Simulation summary

According to r²SCAN, monoclinic AlGa2LaS6 in C2/c has an electrons per atom (filled shells, Al 3p) of 1.6, an electrons per atom (filled shells, S 3p) of 4.7 and a band centre from the valence band top (filled shells, S 3p) of -2.20 eV. At the r2SCAN+U level, Ba2AcPuO6 in P21/c shows an electrons per atom (filled shells, Ba 5p) of 5.9, a band centre from the valence band top (filled shells, Ba 5p) of -11.17 eV, an electrons per atom (filled shells, Ac 6d) of 1.2, a band centre from the valence band top (filled shells, Ac 6d) of -2.40 eV, an electrons per atom (filled shells, Ac 5f) of 0.5 and a band centre from the valence band top (filled shells, Ac 5f) of -1.80 eV. At the r2SCAN+rVV10 level, orthorhombic GaTlOS in Pca2_1 shows an electrons per atom (filled shells, Tl 6s) of 1.8, a band centre from the valence band top (filled shells, Tl 6s) of -4.28 eV, an electrons per atom (filled shells, Tl 6p) of 0.9, a band centre from the valence band top (filled shells, Tl 6p) of -2.76 eV, an electrons per atom (filled shells, Ga 4s) of 0.7 and a band centre from the valence band top (filled shells, Ga 4s) of -7.65 eV. According to r²SCAN, monoclinic Sc6PN2S3 in C2/m has an electrons per atom (filled shells, S 3p) of 4.8 and a band centre from the Fermi level (filled shells, S 3p) of -4.95 eV. At the r²SCAN level, orthorhombic Ga5Au7La in Imm2 shows an electrons per atom (filled shells, Ga 4s) of 1.2, a band centre from the Fermi level (filled shells, Ga 4s) of -7.08 eV, an electrons per atom (filled shells, Ga 4p) of 2.3 and a band centre from the Fermi level (filled shells, Ga 4p) of -4.47 eV. According to r²SCAN, trigonal CuSrLiF6 in P312 has an electrons per atom (filled shells, Cu 3d) of 8.7, a band centre from the valence band top (filled shells, Cu 3d) of -3.09 eV, an electrons per atom (filled shells, F 2p) of 5.7 and a band centre from the valence band top (filled shells, F 2p) of -1.81 eV. At the r²SCAN level, orthorhombic CuGd2Si3 in Fmmm shows an electrons per atom (filled shells, Gd 5d) of 2.3, a band centre from the Fermi level (filled shells, Gd 5d) of -2.58 eV, an electrons per atom (filled shells, Gd 4f) of 7.0, a band centre from the Fermi level (filled shells, Gd 4f) of -5.34 eV, an electrons per atom (filled shells, Cu 3d) of 9.7 and a band centre from the Fermi level (filled shells, Cu 3d) of -4.00 eV. According to r²SCAN, tetragonal Ag3SrGe in I4mm has an electrons per atom (filled shells, Ag 4d) of 9.8, a band centre from the Fermi level (filled shells, Ag 4d) of -5.01 eV, an electrons per atom (filled shells, Ge 4s) of 1.6, a band centre from the Fermi level (filled shells, Ge 4s) of -8.67 eV, an electrons per atom (filled shells, Ge 4p) of 3.7 and a band centre from the Fermi level (filled shells, Ge 4p) of -2.58 eV. At the r2SCAN+rVV10 level, orthorhombic ordered CrSI0.5Br0.5 in Pmm2 shows an electrons per atom (filled shells, Br 4p) of 5.4 and a band centre from the valence band top (filled shells, Br 4p) of -2.82 eV. At the r²SCAN level, rhombohedral ZnNi2Sr in R-3m shows an electrons per atom (filled shells, Ni 3d) of 9.1, a band centre from the Fermi level (filled shells, Ni 3d) of -1.59 eV, an electrons per atom (filled shells, Zn 3d) of 10 and a band centre from the Fermi level (filled shells, Zn 3d) of -7.21 eV. At the r²SCAN level, tetragonal NiMo4Nb5 in P4/mmm shows an electrons per atom (filled shells, Nb 4d) of 4.2, a band centre from the Fermi level (filled shells, Nb 4d) of -2.27 eV, an electrons per atom (filled shells, Mo 4d) of 5.3, a band centre from the Fermi level (filled shells, Mo 4d) of -2.10 eV, an electrons per atom (filled shells, Ni 3d) of 8.7 and a band centre from the Fermi level (filled shells, Ni 3d) of -2.47 eV. According to r²SCAN, orthorhombic Sn8AgLa4 in Pmm2 has an electrons per atom (filled shells, Sn 5s) of 1.4, a band centre from the Fermi level (filled shells, Sn 5s) of -7.01 eV, an electrons per atom (filled shells, Sn 5p) of 2.7 and a band centre from the Fermi level (filled shells, Sn 5p) of -2.14 eV. According to r²SCAN, orthorhombic SnCuZr in Pnma has an electrons per atom (filled shells, Zr 4d) of 3.2, a band centre from the Fermi level (filled shells, Zr 4d) of -2.05 eV, an electrons per atom (filled shells, Cu 3d) of 9.7, a band centre from the Fermi level (filled shells, Cu 3d) of -3.60 eV, an electrons per atom (filled shells, Sn 5s) of 1.3 and a band centre from the Fermi level (filled shells, Sn 5s) of -8.40 eV. At the r2SCAN+rVV10 level, Rb2Ac2USe6 in C2/m shows an electrons per atom (filled shells, U 5f) of 2.9, a band centre from the valence band top (filled shells, U 5f) of -0.57 eV, an electrons per atom (filled shells, Se 4p) of 4.7 and a band centre from the valence band top (filled shells, Se 4p) of -1.98 eV. At the r²SCAN level, orthorhombic NaPF6·H2O in Pnna shows an electrons per atom (filled shells, H 1s) of 0.3, a band centre from the valence band top (filled shells, H 1s) of -5.36 eV, an electrons per atom (filled shells, P 3p) of 0.8, a band centre from the valence band top (filled shells, P 3p) of -6.20 eV, an electrons per atom (filled shells, O 2p) of 5.0 and a band centre from the valence band top (filled shells, O 2p) of -2.18 eV. According to r2SCAN+rVV10, triclinic C18H13N3O in P-1 has an electrons per atom (filled shells, C 2p) of 2.8, a band centre from the valence band top (filled shells, C 2p) of -4.92 eV, an electrons per atom (filled shells, H 1s) of 0.7, a band centre from the valence band top (filled shells, H 1s) of -5.62 eV, an electrons per atom (filled shells, O 2p) of 4.6 and a band centre from the valence band top (filled shells, O 2p) of -2.80 eV. According to r²SCAN, Eu3O4Br in Cmcm has an electrons per atom (filled shells, Br 4p) of 5.3 and a band centre from the valence band top (filled shells, Br 4p) of -2.69 eV. At the r²SCAN level, monoclinic InNi2Hf2Sb in Pm shows an electrons per atom (filled shells, In 5p) of 2.6, a band centre from the valence band top (filled shells, In 5p) of -2.17 eV, an electrons per atom (filled shells, Sb 5s) of 1.5, a band centre from the valence band top (filled shells, Sb 5s) of -10.55 eV, an electrons per atom (filled shells, Sb 5p) of 3.7 and a band centre from the valence band top (filled shells, Sb 5p) of -3.97 eV. According to r²SCAN, rhombohedral Pd2Ba3 in R-3c has an electrons per atom (filled shells, Ba 5p) of 6.0, a band centre from the Fermi level (filled shells, Ba 5p) of -14.13 eV, an electrons per atom (filled shells, Pd 4d) of 9.7 and a band centre from the Fermi level (filled shells, Pd 4d) of -2.74 eV. At the r2SCAN+rVV10 level, monoclinic VHf3S8 in C2/m shows an electrons per atom (filled shells, Hf 5d) of 2.6, an electrons per atom (filled shells, V 3d) of 3.6, a band centre from the Fermi level (filled shells, V 3d) of -2.45 eV, an electrons per atom (filled shells, S 3p) of 4.5 and a band centre from the Fermi level (filled shells, S 3p) of -2.67 eV. According to r2SCAN+rVV10, monoclinic SnBiBS4 in P2_1 has an electrons per atom (filled shells, Bi 6s) of 1.9, a band centre from the valence band top (filled shells, Bi 6s) of -10.33 eV, an electrons per atom (filled shells, Bi 6p) of 2.2, an electrons per atom (filled shells, Sn 5s) of 1.9, a band centre from the valence band top (filled shells, Sn 5s) of -5.13 eV and an electrons per atom (filled shells, Sn 5p) of 1.7. According to r²SCAN, orthorhombic Ni4Zr2ScSi4 in Immm has an electrons per atom (filled shells, Sc 3d) of 2.0, a band centre from the Fermi level (filled shells, Sc 3d) of -2.16 eV, an electrons per atom (filled shells, Zr 4d) of 3.2, a band centre from the Fermi level (filled shells, Zr 4d) of -2.91 eV, an electrons per atom (filled shells, Ni 3d) of 8.9 and a band centre from the Fermi level (filled shells, Ni 3d) of -2.39 eV. At the r²SCAN level, Nb2Ru3Sn in Cmmm shows an electrons per atom (filled shells, Sn 5p) of 2.7 and a band centre from the Fermi level (filled shells, Sn 5p) of -4.62 eV. According to r2SCAN+rVV10, K5SnBi3 in P21/c has an electrons per atom (filled shells, K 3p) of 6.0, a band centre from the valence band top (filled shells, K 3p) of -14.91 eV, an electrons per atom (filled shells, Sn 5s) of 1.4, a band centre from the valence band top (filled shells, Sn 5s) of -7.16 eV, an electrons per atom (filled shells, Sn 5p) of 2.5 and an electrons per atom (filled shells, Bi 6s) of 1.8.